compound & symmetry & functional & remark & result \\
\hline
Rb4AuBr3 & Cmmm & vdW-DF-cx & doubtful & hole effective mass (harmonic mean over directions) 3.711 m_e \\
Mo2PtNi & I4/mmm & HSE06 & - & calculated VBM–CBM gap 0.00 eV \\
ordered Zn2BiI0.5Br0.5 & I-4 & GGA-PBEsol & - & second-order elastic constant C44 14.59 GPa; ν_VRH 0.335; polycrystalline P-wave velocity 2.733 km/s; S-wave velocity of the polycrystalline material 1.361 km/s; θD from the mean sound velocity 145.7 K \\
AuAlS2 & C2/c & GW (G0W0 from HSE06) & - & calculated VBM–CBM gap 1.56 eV \\